Calculated properties

Crystal & Case & Theory & Remark & Impurity segregation energy with respect to the substitutional position in bulk Ru (negative = attractive) [eV] \\
\hline
hcp Ru (21$\bar{3}$1) twin boundary, Ta segregant & replacing ruthenium 2.2 Å from the grain-boundary plane, one solute atom for every 0.93 nm² & r2SCAN & this method missed its lab check & -0.41 \\